Computed values

1. alpha-quartz GeO₂, substitutional titanium impurity at the germanium site, net spin 1 μB at charge +1 and 0 μB at charge 0: hybrid DFT (HSE06) (remark: the same atoms are lower as another defect; such energies were too low in their lab check) vertical transition energy for radiative electron capture, initial charge state +1 3.92 eV, E_opt (vertical), hole photoionization to the valence band from charge +1 1.66 eV
2. GaN, iron–fluorine defect pair (Fe_Ga–Fᵢ), net spin 4 μB at charge 0 and 5 μB at charge -1: HISS (remark: the same atoms are lower as another defect; such values missed their lab check) relaxation energy in charge state 0, from the equilibrium geometry of charge state -1 0.59 eV, Huang–Rhys factor S for relaxation in charge state 0 from the geometry of charge state -1 10, ħΩ (charge 0, 0/-1 configuration coordinate) 53 meV, relaxation energy in charge state -1, from the equilibrium geometry of charge state 0 0.73 eV, Huang–Rhys factor S for relaxation in charge state -1 from the geometry of charge state 0 12, ħΩ (charge -1, 0/-1 configuration coordinate) 54 meV
3. the gas-phase abstraction Cu(P(CH3)3)(acac) + Cl → Cu(P(CH2)(CH3)2)(acac) + HCl, acac: acetylacetonate: transition-state theory with Eckart tunneling on PW6B95-D3(BJ)//ωB97X-D3(BJ) (remark: not checked against measurements; overstated, as the saddle lies below the reactants; the pair may be trapped as a complex) log10 of the high-pressure-limit rate constant (cm³ molecule⁻¹ s⁻¹) at 100 °C -9.4, log10 of the high-pressure-limit rate constant (cm³ molecule⁻¹ s⁻¹) at 200 °C -9.4, log10 of the high-pressure-limit rate constant (cm³ molecule⁻¹ s⁻¹) at 300 °C -9.3, log10 of the high-pressure-limit rate constant (cm³ molecule⁻¹ s⁻¹) at 400 °C -9.3
4. Si2N2O (Cmc21), Cr on Si's site, charge -1, spin 3/2, about C1 symmetry, nucleus: Si with 1 O at 1.63 Å and 3 N at 1.68 to 1.73 Å, 3.08 Å from the atom with the most spin: PBEsol on HSE06 geometries (remark: the isotropic part lacks core polarization) A_iso(²⁹Si) -8.73 MHz, ²⁹Si anisotropic HFCC A_aniso (A∥ = A_iso + 2A_aniso) -0.78 MHz
5. non-crystalline In-Zn oxide of metal composition In:Zn = 2:1, O atom (bonded to 3 In; 3.70 Å from the defect) at an O vacancy holding two H (charge 0; as two H on metals; the missing O was bonded to 4 In; nearest metals In at 1.9 Å, In at 2.1 Å, In at 2.4 Å, In at 2.6 Å and In at 3.4 Å): HSE06 on r2SCAN geometries (remark: such values missed their lab check; a learned potential made the glass) ¹⁷O quadrupole coupling constant (C_Q) 3.84 MHz
6. the reaction BH2* → BH* + H* on Pt(111): harmonic transition-state theory on r2SCAN+rVV10//rev-vdW-DF2 (remark: the same calculation in rev-vdW-DF2 missed its lab check on barriers; no saddle was found on the path) base-10 logarithm of the forward reaction rate constant in s⁻¹ at 200 °C 13.0, base-10 logarithm of the forward reaction rate constant in s⁻¹ at 300 °C 13.1, base-10 logarithm of the forward reaction rate constant in s⁻¹ at 400 °C 13.1, log10 of the backward rate constant in site⁻¹ s⁻¹ at 300 °C and unit coverages 6.7
7. non-crystalline Ga-Zn oxide of metal composition Ga:Zn = 5:1, Ga atom (bonded to 4 O and 1 H; to 4 O without the defect; 1.75 Å from the defect) at interstitial H (charge -1; as H on metal; nearest metals Zn at 1.6 Å, Ga at 1.7 Å, Ga at 3.0 Å, Ga at 3.1 Å and Ga at 3.6 Å): LAK on r2SCAN geometries (remark: such values missed their lab check; a learned potential made the glass; usually not the lowest form at this charge) quadrupole interaction constant C_Q of the ⁷¹Ga nucleus -23.3 MHz
8. non-crystalline Ga-Zn oxide of metal composition Ga:Zn = 1:2, O atom (bonded to 1 Ga and 2 Zn; 2.50 Å from the defect) at an O vacancy (charge 0; the missing O was bonded to 2 Ga and 1 Zn; nearest metals Zn at 1.5 Å, Ga at 1.9 Å, Ga at 2.4 Å, Ga at 2.9 Å and Zn at 3.2 Å): DFT (r2SCAN) (remark: not checked against measurements; a learned potential made the glass; includes a lasting rearrangement of the glass; with the core hole its sign may differ) initial-state O 1s binding energy relative to the average for oxygen in the defect-free film -0.35 eV, initial-state O 1s core-level binding energy shift relative to the same atom in the defect-free structure -0.06 eV